compound  symmetry  system  theory  remark  result
CaTi2Ga4  I4/mmm  neutral Ga interstitial, 28-atom cell, from the pure elements  DFT-LDA  doubtful: it includes the strain energy of another functional's geometry  defect formation enthalpy ΔH$_f$ 1.82 eV
Zr2Si  I4/mcm  -  HSE12  -  mean density of states in a window of roughly ±0.4 eV centred on E$_F$ 0.331 states/eV per atom
Pt4Pd3Sb  I4/mmm  (100) surface, 9.9 Å film  GGA-PBEsol  -  E$_{vac}$ − E$_F$ 5.19 eV
Hf2ZrS4Se2  C2  sheet, 3 layers  MGGAC  -  ionisation energy 6.82 eV
GaAl$_3$As$_3$Sb (11$\bar{2}$0)  P3m1  4.1 Å slab  HSE06 hybrid DFT  -  ionisation energy 5.97 eV
Cd8ZrTi3O16  P2  -  vdW-DF-cx  doubtful: it includes the strain energy of another functional's geometry  E$_f$ -2.24 eV/atom
AgAl$_3$As$_2$Se$_2$  P$\bar{4}$m2  sulfur at the arsenic position (S$_{As}$), 1/8 substitution  HSE06 hybrid DFT  -  calculated largest E$_g$ near the Fermi energy 1.732 eV; calculated energy separation between the highest filled and lowest empty states 0.000 eV
InTaOBr4  C2  sheet, 4 layers  rVV10  -  calculated bandgap energy 0.91 eV
Fe$_2$P$_2$O$_7$  P2$_1$/c  neutral oxygen interstitial (O$_{i}$), calculated in a cell of 44 atoms  r2SCAN meta-GGA  -  net spin magnetization integrated over the cell 34 μ_B; maximum atom-resolved spin moment 3.881 μ_B
HfTaAg  P4/nmm  -  PET-OMat-S (machine-learned potential)  without LO-TO splitting  maximum zone-center phonon frequency (no LO-TO splitting) 166 cm^-1
PdAu$_3$  P6$_3$/mmc  cobalt at the palladium position (Co$_{Pd}$), 1/6 substitution  GGA-PBEsol  doubtful  substitution energy E$_{sub}$ 1.18 eV
Al$_4$NP$_2$As  Pmm2  neutral phosphorus vacancy (V$_{P}$) (site 2 of 2), calculated in a cell of 32 atoms  HLE17  -  net spin magnetization integrated over the cell 1 μ_B; maximum atom-resolved spin moment 0.048 μ_B
Ta$_2$Nb$_4$As$_3$P$_3$  Cm  molybdenum at the niobium position (Mo$_{Nb}$) (site 1 of 4), 1/12 substitution  rev-vdW-DF2  -  mean density of states in a window of roughly ±0.4 eV centred on E$_F$ 0.276 states/eV per atom
MgAcReO6  P312  (11-20) surface, 10.5 Å film  GGA-PBEsol  -  EA 5.40 eV
full-Heusler Ba$_2$AuSb (110)  -  8.6 Å slab  HSE06 hybrid DFT  -  ionisation energy 3.28 eV
Ag$_5$Cu$_3$  Pmm2  manganese at the copper position (Mn$_{Cu}$) (site 2 of 2), 1/12 substitution  GGA-PBEsol  -  substitution energy E$_{sub}$ 0.60 eV
La$_6$RuNi$_4$Al$_3$Sn  P$\bar{6}$m2  neutral antisite ruthenium on the nickel sublattice (Ru$_{Ni}$) (12-fold site), supercell size: 30 atoms, reference: pure elements  r2SCAN meta-GGA  -  defect formation enthalpy ΔH$_f$ 0.39 eV
CaZn$_2$Al$_2$  I4/mmm  -  r2SCAN meta-GGA  -  mean density of states in a window of roughly ±0.4 eV centred on E$_F$ 0.330 states/eV per atom
Ba2S  P4/nmm  neutral S interstitial, 24-atom cell, Ba-rich  GGA-PBEsol  -  defect formation enthalpy ΔH$_f$ 0.08 eV
VPd  P4/nmm  (001) surface, 5.9 Å film  HSE06 hybrid DFT  doubtful  mean density of states in a window of roughly ±0.2 eV centred on E$_F$ 0.776 states/eV per atom
Au$_2$Cu$_2$Sn$_3$Bi  P3m1  -  r2SCAN+rVV10  -  mean density of states in a window of roughly ±0.4 eV centred on E$_F$ 0.397 states/eV per atom
Zr2Sn  P4/nmm  Bi substituting for Sn, 1 in 8  r2SCAN meta-GGA  -  lattice constant a 4.137 Å; lattice constant c 8.100 Å; mean dopant-site bond length (CN = 9) 3.052 Å; ΔV/V (per-atom volumes) 0.471 %
CaCo$_4$Sn$_6$ (001)  I$\bar{4}$2m  9.3 Å slab  r2SCAN+rVV10  -  calculated bandgap energy 0.00 eV
TiTa$_2$NbC$_4$  P4/mmm  -  HSE06 hybrid DFT  -  calculated bandgap energy 0.00 eV